Calculated properties

1. Cd3SnS2Te2 (space group Pmm2): HSE06 hybrid DFT density of electronic states g(E) within roughly 0.4 eV on either side of the Fermi level 0.105 states/eV per atom
2. hexagonal Hf6AlAs2 (space group P-62m, no. 189): MS-B86bl density of electronic states g(E) within roughly 0.4 eV on either side of the Fermi level 0.372 states/eV per atom
3. rhombohedral Mg4AuZn3 (space group R-3m, no. 166): DFT (PBEsol) density of electronic states g(E) within roughly 0.4 eV on either side of the Fermi level 0.301 states/eV per atom
4. tetragonal Ba2SrMg (space group P4/mmm, no. 123): DFT (PBEsol) density of electronic states g(E) within roughly 0.4 eV on either side of the Fermi level 1.301 states/eV per atom
5. orthorhombic CdScTa (space group Fmm2, no. 42): DFT (PBEsol) (remark: doubtful: the average over energy may be far from the value at the Fermi level itself, and can even change the other way) density of electronic states g(E) within roughly 0.4 eV on either side of the Fermi level 0.673 states/eV per atom
6. Mg14GaSn (space group P-6m2), neutral N interstitial, 32-atom cell: DFT (PBEsol) density of electronic states g(E) within roughly 0.4 eV on either side of the Fermi level 0.406 states/eV per atom
7. monoclinic Sc5ZrSb6 (space group C2/m, no. 12): r2SCAN meta-GGA density of electronic states g(E) within roughly 0.4 eV on either side of the Fermi level 0.290 states/eV per atom
8. tetragonal ScNbPd6 (space group P4/mmm, no. 123), neutral Nb monovacancy (V_Nb), 32-atom cell: rMS-RPBEl density of electronic states g(E) within roughly 0.4 eV on either side of the Fermi level 0.546 states/eV per atom
9. triclinic Hf5Ti2C7 (space group P-1, no. 2): DFT (PBEsol) density of electronic states g(E) within roughly 0.4 eV on either side of the Fermi level 0.156 states/eV per atom
10. monoclinic Pt4Zn3Ga (space group C2/m, no. 12): r²SCAN+D3(BJ) density of electronic states g(E) within roughly 0.4 eV on either side of the Fermi level 0.204 states/eV per atom
11. B2 TiRu, Nb dopant on a Ru site (Nb_Ru), 25% Nb: TPSS density of electronic states g(E) within roughly 0.4 eV on either side of the Fermi level 0.863 states/eV per atom
12. monoclinic HfMo11Ge4 (space group C2, no. 5), middle pair: DFT (PBEsol) density of electronic states g(E) within roughly 0.4 eV on either side of the Fermi level 0.480 states/eV per atom
13. PtIn5 (space group I4/mcm): HISS density of electronic states g(E) within roughly 0.4 eV on either side of the Fermi level 0.204 states/eV per atom
14. monoclinic Ca4AlSn3 (space group C2/c, no. 15), Zr dopant on a Ca site (Zr_Ca), 1 in 16: DFT (PBEsol) density of electronic states g(E) within roughly 0.4 eV on either side of the Fermi level 0.396 states/eV per atom
15. tetragonal Rh4Co (space group I4/m, no. 87), neutral Co monovacancy (V_Co), 30-atom cell: BEEF-vdW density of electronic states g(E) within roughly 0.4 eV on either side of the Fermi level 1.417 states/eV per atom, spin polarization around the Fermi energy -3.81 %, total magnetization of the cell 10.88 Bohr magnetons, max. atomic spin moment ms 1.683 Bohr magnetons
16. Mg2Zr2PdPt3 (space group Imm2): BEEF-vdW density of electronic states g(E) within roughly 0.4 eV on either side of the Fermi level 0.584 states/eV per atom, excess enthalpy over a mechanical mixture of P63/mmc MgZrPd2 and P63/mmc MgZrPt2 -9.648 meV per atom
17. BaZnGa (space group Pnma), neutral Ga-on-Zn antisite, 24-atom cell: r2SCAN meta-GGA density of electronic states g(E) within roughly 0.4 eV on either side of the Fermi level 0.595 states/eV per atom
18. Mg2Pt5Cu (space group I4/mmm), neutral Cu-on-Mg antisite, 32-atom cell: HSE06 hybrid DFT density of electronic states g(E) within roughly 0.4 eV on either side of the Fermi level 0.400 states/eV per atom
19. delafossite PtCoO2, Re dopant on a Pt site (Re_Pt), 1 in 7: r²SCAN+rVV10 density of electronic states g(E) within roughly 0.4 eV on either side of the Fermi level 0.238 states/eV per atom, spin polarization around the Fermi energy -7.80 %, total magnetization of the cell 2.249 Bohr magnetons, max. atomic spin moment ms 1.190 Bohr magnetons
20. tetragonal InAu7Ge2 (space group I4/mmm, no. 139), Ni dopant on an Au site (Ni_Au) (4-fold site), 7.14% Ni: HSE06 hybrid DFT density of electronic states g(E) within roughly 0.4 eV on either side of the Fermi level 0.283 states/eV per atom
21. CdSnSeTe (space group R3m): optB88-vdW density of electronic states g(E) within roughly 0.4 eV on either side of the Fermi level 0.179 states/eV per atom
22. tetragonal La3Zn2Ga (space group P4/mmm, no. 123), Li dopant on a Zn site (Li_Zn), 1 in 8: r²SCAN+SOC density of electronic states g(E) within roughly 0.4 eV on either side of the Fermi level 0.867 states/eV per atom
23. B33 HfPt, neutral Hf monovacancy (V_Hf), 24-atom cell: DFT (PBEsol) density of electronic states g(E) within roughly 0.4 eV on either side of the Fermi level 0.558 states/eV per atom
24. tetragonal ScCoAl5 (space group P4/mmm, no. 123): r2SCAN meta-GGA density of electronic states g(E) within roughly 0.4 eV on either side of the Fermi level 0.308 states/eV per atom
25. LaCuO3 (space group R-3c): r2SCAN meta-GGA density of electronic states g(E) within roughly 0.4 eV on either side of the Fermi level 0.242 states/eV per atom
26. cubic YScRhNi (space group F-43m, no. 216), Nb dopant on a Sc site (Nb_Sc), 1 in 8: DFT (PBEsol) density of electronic states g(E) within roughly 0.4 eV on either side of the Fermi level 0.678 states/eV per atom
27. orthorhombic Sc2ZrNi4Si4 (space group Immm, no. 71), Ga dopant on a Si site (Ga_Si) (6-fold site), 1 in 16: r2SCAN meta-GGA density of electronic states g(E) within roughly 0.4 eV on either side of the Fermi level 0.503 states/eV per atom
28. Mn3PtN (space group P-4m2), neutral Pt-on-Mn antisite (site 2 of 2), 40-atom cell: HSE06 hybrid DFT density of electronic states g(E) within roughly 0.4 eV on either side of the Fermi level 0.235 states/eV per atom, spin polarization around the Fermi energy -1.74 %, total magnetization of the cell 4.822 Bohr magnetons, max. atomic spin moment ms 3.764 Bohr magnetons
29. FeB-type zirconium monogermanide, Al dopant on a Ge site (Al_Ge), 1 in 16: DFT (PBEsol) density of electronic states g(E) within roughly 0.4 eV on either side of the Fermi level 0.336 states/eV per atom
30. TiCo2NiSi2 (space group Pmn21), neutral Ni-on-Ti antisite, 24-atom cell: TM density of electronic states g(E) within roughly 0.4 eV on either side of the Fermi level 0.701 states/eV per atom
31. tetragonal Sc3AgIn2 (space group P4/mmm, no. 123), neutral N interstitial (N_i), 24-atom cell: HSE06 hybrid DFT density of electronic states g(E) within roughly 0.4 eV on either side of the Fermi level 0.485 states/eV per atom
32. trigonal Ta6CN2 (space group P-3m1, no. 164), neutral Ta monovacancy (V_Ta) (site 2 of 3), 36-atom cell: r²SCAN+SOC density of electronic states g(E) within roughly 0.4 eV on either side of the Fermi level 0.379 states/eV per atom